Computed values

Calculations on Ni2MnGe (P4/mmm) with r2SCAN yield a density of states at the Fermi level of 0.44 per eV per atom.

With r2SCAN, we obtain for Ni6ZnGe (P-6m2) a density of states at the Fermi level of 0.71 per eV per atom.

With r2SCAN, we obtain for BaIn4Sn2 (Cmmm) a density of states at the Fermi level of 0.45 per eV per atom.

With r2SCAN, we obtain for Sc2RhGa (P4/mmm) a density of states at the Fermi level of 0.51 per eV per atom.

With r2SCAN, we obtain for Fe2CoAl (Pmmm) a density of states at the Fermi level of 0.62 per eV per atom.

With r2SCAN, we obtain for Sc2Ni2Pt (P4/mbm) a density of states at the Fermi level of 0.60 per eV per atom.

With r2SCAN, we obtain for Ba5Ga6 (Cmmm) a density of states at the Fermi level of 0.44 per eV per atom.

With r2SCAN, we obtain for Mg6PdSn (P4/mmm) a density of states at the Fermi level of 0.32 per eV per atom.

With r2SCAN, we obtain for CaGeSi (P2/m) a density of states at the Fermi level of 0.17 per eV per atom.

Calculations on ordered Hg1.75Cd0.25H3 (P-1) with r2SCAN yield a density of states at the Fermi level of 0.017 per eV per atom.

With r2SCAN, we obtain for Co3NiGa4 (P4/mmm) a density of states at the Fermi level of 0.36 per eV per atom.

With r2SCAN, we obtain for HfNbGe (Pnma) a density of states at the Fermi level of 0.46 per eV per atom.

Calculations on Ni5AlB2 (Immm) with r2SCAN yield a density of states at the Fermi level of 0.42 per eV per atom.

With r²SCAN+rVV10, we obtain for RbCuScSe3 (Cmcm) a density of states at the Fermi level of 0.60 per eV per atom.

With r2SCAN, we obtain for lutetium tetraboride (P4/mbm) a density of states at the Fermi level of 0.087 per eV per atom.

With r2SCAN, we obtain for LaPdPt2Al2 (P-3m1) a density of states at the Fermi level of 0.45 per eV per atom.

Calculations on Rb2K(CO3)2 (C2/m) with r2SCAN yield a density of states at the Fermi level of 0.79 per eV per atom.

With r2SCAN, we obtain for NiCu4Au5 (P4/mmm) a density of states at the Fermi level of 0.35 per eV per atom.

Calculations on Ru3AuAl4 (Pmmm) with r2SCAN yield a density of states at the Fermi level of 0.19 per eV per atom.

Calculations on Hf3VMn8 (Cm) with r2SCAN yield a density of states at the Fermi level of 0.62 per eV per atom.

Calculations on HfZrTiNi2Pd2As4 (Pm) with r2SCAN yield a density of states at the Fermi level of 0.16 per eV per atom.

Calculations on ScMg14Zn (P4/mmm) with r2SCAN yield a density of states at the Fermi level of 0.41 per eV per atom.

With r2SCAN, we obtain for Pu5Ru3 (I4/mcm) a density of states at the Fermi level of 1.59 per eV per atom.

With r2SCAN, we obtain for CaAu4Al8Si (P4mm) a density of states at the Fermi level of 0.27 per eV per atom.

With r2SCAN, we obtain for LaPd2Ag (Pmmn) a density of states at the Fermi level of 0.42 per eV per atom.

Calculations on Ti2Pt2Ag (P4/mbm) with r2SCAN yield a density of states at the Fermi level of 0.61 per eV per atom.

Calculations on Ti2MnCoIr2Ga2 (P-4m2) with r2SCAN yield a density of states at the Fermi level of 0.30 per eV per atom.

With r2SCAN, we obtain for Sr2Zn5Ge3 (P4mm) a density of states at the Fermi level of 0.24 per eV per atom.

With r2SCAN, we obtain for La8RuAu2 (C2/m) a density of states at the Fermi level of 0.97 per eV per atom.

With r²SCAN+rVV10, we obtain for CsPuAu2Sb2 (P-3m1) a density of states at the Fermi level of 0.073 per eV per atom.

Calculations on La2BiN (P4/nmm) with r²SCAN+rVV10 yield a density of states at the Fermi level of 0.063 per eV per atom.

With r2SCAN, we obtain for Ti4In3 (P6/mmm) a density of states at the Fermi level of 0.45 per eV per atom.